4H-SiC, point defect Ir_{i}, net magnetization 0 μB (q = +1), 1 μB (q = 0) by r2SCAN (remark: this method missed its lab check) => donor level (+/0) above E_v 1.36 eV, donor level (+/0) below E_c 1.24 eV
Si, point defect Ca_{i}, minimum-energy configuration at every charge state by r2SCAN (remark: the spin is unsure; one charge would lose its carrier to a band) => donor level (+/0) above E_v 0.80 eV, pressure coefficient of ε(+1/0) − E_V -18 meV/GPa, pressure coefficient of E_C − ε(+1/0) 0 meV/GPa
ferroelectric orthorhombic HfO2, point defect Mg_{Hf} by HSE06 (remark: a charge may not be stable; the host's gap may be too narrow) => donor level (+/0) above E_v 0.72 eV, donor level (+/0) below E_c 5.35 eV, transition level (0/2-) above E_v 1.39 eV, transition level (0/2-) below E_c 4.68 eV
Y on Hf's site in free-standing monolayer 1T-HfS2 by rev-vdW-DF2 (remark: depends on the cell's size; such values missed their lab check) => donor level (+/0) above E_v -0.83 eV, donor level (+/0) below E_c 2.05 eV, charge-state transition energy E(+1/0) on the absolute vacuum scale -7.35 eV
substitutional defect Pb_S in an unsupported 2H-MoS2 sheet one monolayer thick by dielectric-dependent range-separated hybrid r2SCAN (remark: such values missed their lab check) => acceptor level (0/-) above E_v 2.02 eV, acceptor level (0/-) below E_c 0.73 eV, charge-state transition energy E(0/-1) on the absolute vacuum scale -4.63 eV, double acceptor level (-/2-) above E_v 2.96 eV, double acceptor level (-/2-) below E_c -0.21 eV, charge-state transition energy E(-1/-2) on the absolute vacuum scale -3.70 eV
single W atom adsorbed on a suspended 2H-WTe2 monolayer by r2SCAN+rVV10 + spin-orbit coupling (remark: the same atoms are lower as another defect; such values missed their lab check) => donor level (+/0) above E_v -0.08 eV, donor level (+/0) below E_c 0.94 eV, charge-state transition energy E(+1/0) on the absolute vacuum scale -4.67 eV
polar orthorhombic ZrO2, point defect Se_{O}, Wyckoff 4a site, coordinated by 3 Zr and 1 O, mean neighbour distance 2.23 Å by DD-RSH-CAM => transition level (4+/2+) above E_v 2.05 eV, transition level (4+/2+) below E_c 4.42 eV, transition level (2+/0) above E_v 2.80 eV, transition level (2+/0) below E_c 3.67 eV
wurtzite GaN [P63mc], interstitial Pd by DD-RSH-CAM (remark: a lower state may be missing; less sure for a partly filled d or f shell; a charge may not be stable; this method missed its lab check) => triple donor level (3+/2+) above E_v 0.03 eV, triple donor level (3+/2+) below E_c 3.61 eV, double donor level (2+/+) above E_v 1.37 eV, double donor level (2+/+) below E_c 2.26 eV, donor level (+/0) above E_v 1.48 eV, donor level (+/0) below E_c 2.16 eV